First-principles data

compound  symmetry  case  method  remark  result
CaMg4Ir  Pmma, No. 51  Ir(Mg)^{0} (site 1 of 3), calculated in a cell of 24 atoms  DFT-HSE06  -  electronic density of states near the Fermi level (within about 0.4 eV) 0.422 states/eV per atom
HfNbN2  Pbcm, No. 57  V(N)^{0} (next to 4 Hf and 2 Nb), calculated in a cell of 32 atoms  DFT-r2SCAN  -  electronic density of states near the Fermi level (within about 0.4 eV) 0.314 states/eV per atom
Ti3Cu6Al  Amm2, No. 38  -  DFT-PBEsol  -  electronic density of states near the Fermi level (within about 0.4 eV) 0.656 states/eV per atom; spin polarization ratio near the Fermi energy 2.79 %; maximum atom-resolved spin moment 0.382 μ_B
Mg2Mo3O8  P63mc, No. 186  W(Mo), substitution level 1/6  DFT-r2SCAN  doubtful: a label or description may not fit the structure that was computed  electronic density of states near the Fermi level (within about 0.4 eV) 0.040 states/eV per atom
AuAg2  I4/mmm, No. 139  V(Au)^{0}, calculated in a cell of 27 atoms  DFT-HSE06  -  electronic density of states near the Fermi level (within about 0.4 eV) 0.228 states/eV per atom
Y5Ir2Pb  Fmmm, No. 69  V(Ir)^{0} (site 2 of 2), calculated in a cell of 32 atoms  DFT-HSE06  -  electronic density of states near the Fermi level (within about 0.4 eV) 0.757 states/eV per atom
Sr2Au2Sb  Immm, No. 71  Bi(Sb), Bi doping level: 25%  DFT-r2SCAN  -  electronic density of states near the Fermi level (within about 0.4 eV) 0.412 states/eV per atom
HfZr3Se6Te2  P3m1, No. 156  S(Se) (site 2 of 6), substitution level 1/24  rVV10  -  electronic density of states near the Fermi level (within about 0.4 eV) 0.220 states/eV per atom